Calculated properties

The (011) surface of ZnSO4 in Pnma was studied in r2SCAN, where its IP equals 8.16 eV.
A (10-11)-oriented surface of thulium silver telluride TmAgTe2 in P-3m1, no. 164 was studied in r²SCAN+rVV10 (remark: 4f levels left out), where its IP equals 5.33 eV.
A (01-15)-oriented surface of barium tantalum oxide Ba3Ta2O8 in R-3m, no. 166 was studied in r2SCAN, where its IP equals 6.18 eV.
Within r2SCAN, Li2BeSiS4(100) surface in I-4, no. 82 is found to have an IP of 6.62 eV.
Within r2SCAN, the (100) surface of GeSeS in I212121 is found to have an IP of 5.93 eV.
Within r2SCAN, a (010)-oriented surface of mercury tungsten oxide Hg2WO4 in C2/c, no. 15 is found to have an IP of 7.09 eV.
A (001)-oriented surface of calcium cobalt carbide Ca4Co3C5 in P-1, no. 2 was studied in r2SCAN, where its IP equals 2.24 eV.
Within r2SCAN, a (100)-oriented surface of cesium copper selenide CsCuSe2 in P21/c, no. 14 is found to have an IP of 3.75 eV.
Within r²SCAN+rVV10, LiGe2N3(110) surface in Cmc21, no. 36 is found to have an IP of 5.91 eV.
The (31-2) surface of ZnNi4O5 in C2/m was studied in r2SCAN, where its IP equals 4.79 eV.
The (10-10) surface of Tl3TaO4 in P63 was studied in r2SCAN, where its IP equals 5.68 eV.
Within r2SCAN, the (001) surface of GdAuTe2 in C2/m is found to have an IP of 5.91 eV.
The (212) surface of BaCdSe2 in Pnma was studied in r²SCAN+rVV10, where its IP equals 4.76 eV.
The (11-20) surface of Ca4HgSe5 in R3m was studied in r2SCAN, where its IP equals 5.18 eV.
A (001)-oriented surface of lithium niobium oxide LiNb3O8 in P21/c, no. 14 was studied in r2SCAN, where its IP equals 8.82 eV.
The (10-14) surface of RbBiS2 in R-3m was studied in r²SCAN+rVV10, where its IP equals 4.56 eV.